First-principles data

- Bi3InSe6 (Cm), Si substituting for Bi (site 2 of 3), 1 in 9: LDA (remark: doubtful: it includes the strain energy of another functional's geometry) substitution energy E_sub 0.93 eV
- PbSe₂ (I4/mcm), Zr replacing Pb, 1 of 8 replaced: PBEsol (remark: doubtful) substitution energy E_sub -1.81 eV